Calculated properties

According to HSE06 (relaxed in HSE06), molecular O2 at an interstitial site in a-InGaZnO4 with a reduced density of 5.24 g/cm³ (at a site beside a void where it rests at charge 0 as a triplet O2 molecule, with O bonded to no metal, and O bonded to Zn at 2.40 Å) (remark: a learned potential made the glass; not checked against measurements, and a related check on crystals missed; one site in one model) has an effective correlation energy U of 0.39 eV.
At the TASK level, an O vacancy near the interface of SiO2 on the polar faces of 4H-SiC (5.3 Å into the amorphous SiO2 from interface 2, the C face, (000-1), of 4H-SiC against SiO2, at a site bonded to 2 Si) (remark: one site in one model; the same calculation in HSE06 missed its lab check) shows an effective U for charge state +1 of -1.84 eV.